First-principles data

compound & symmetry & system & theory & result \\
\hline
InGaZnO4 & P2/m & W on In's site next to a vacancy of Ga, Ga and Zn ordered in rows, charge +2, spin 1, on the In site with 6 O at a mean 2.19 Å, about C1 symmetry & r²SCAN on HSE06 geometries & integrated spin density summed over all Ga sites -0.02 electrons; integrated spin density summed over all In sites 0.00 electrons; integrated spin density summed over all O sites 1.93 electrons; integrated spin density summed over all W sites 0.00 electrons; integrated spin density summed over all Zn sites 0.10 electrons \\
wurtzite gallium nitride & No. 186 & Sb substituting for N, +1 charge state, S = 1/2, symmetry close to C1 & PBEsol on HSE06 geometries & integrated spin density summed over all Ga sites 0.18 electrons; integrated spin density summed over all N sites 0.49 electrons; integrated spin density summed over all Sb sites 0.33 electrons \\